Simulation summary

SOGGA run on Ag2Au6Mn (C2/m) finished: density of states within about 0.4 eV of the Fermi level = 0.313 states/eV per atom, spin polarisation near the Fermi level = -10.30 %, largest spin moment on one atom = 3.958 μB
r²SCAN run on PtAgF6 (P-31c), O substituting for F, 8.33% O finished: density of states within about 0.4 eV of the Fermi level = 0.606 states/eV per atom
HISS run on YCuZn (P31m), Al substituting for Zn, 1 in 9 finished: density of states within about 0.4 eV of the Fermi level = 0.538 states/eV per atom
r²SCAN run on Sc3TiN4 (Cmmm), neutral Ti-on-Sc antisite (site 1 of 2), 32-atom cell finished: density of states within about 0.4 eV of the Fermi level = 0.216 states/eV per atom
HSE run on In2Ni6SbSn (P-6m2) finished: density of states within about 0.4 eV of the Fermi level = 0.407 states/eV per atom
LDA run on PtRh2Ru7 (P-6m2), silver at the ruthenium position (Ag_Ru) (site 3 of 4), Ag doping level: 14.3% finished: density of states within about 0.4 eV of the Fermi level = 1.034 states/eV per atom
r²SCAN run on Al3CoRu2 (P-3m1), nickel at the ruthenium position (Ni_Ru), 1 out of 12 finished: density of states within about 0.4 eV of the Fermi level = 0.567 states/eV per atom
r²SCAN run on FeSc3Si3 (C2/m), tantalum at the scandium position (Ta_Sc) (10-fold site), 1 out of 18 finished: density of states within about 0.4 eV of the Fermi level = 0.571 states/eV per atom
HSE run on Pd3Al (P4/mbm), neutral Pd vacancy (13-fold site), 32-atom cell finished: density of states within about 0.4 eV of the Fermi level = 0.309 states/eV per atom
HSE run on Sc2TiRu3Si3 (Cm), Ni substituting for Si (next to 3 Ru, 4 Sc and 2 Ti), 1 in 9 (remark: doubtful: the average over energy may be far from the value at the Fermi level itself, and can even change the other way) finished: density of states within about 0.4 eV of the Fermi level = 0.137 states/eV per atom
HSE12s run on AlC4Ti8 (I4/m), neutral titanium monovacancy (V_Ti) (site 1 of 2), supercell size: 26 atoms finished: density of states within about 0.4 eV of the Fermi level = 0.493 states/eV per atom
optB88-vdW run on AgAl4 (I4/m), nickel at the aluminum position (Ni_Al) (site 1 of 2), 1 out of 32 finished: density of states within about 0.4 eV of the Fermi level = 0.338 states/eV per atom